HSE06+D3(BJ) gives Ti2Se3Te in P-6m2 a computed electronic band gap of 0.00 eV.

MS-PBEl predicts that ordered InP<sub>0.2</sub>Sb<sub>0.8</sub> in Cmmm, No. 65 (at 2 GPa) has a N(E) within ~0.2 eV of E<sub>F</sub> of 0.469 states/eV per atom.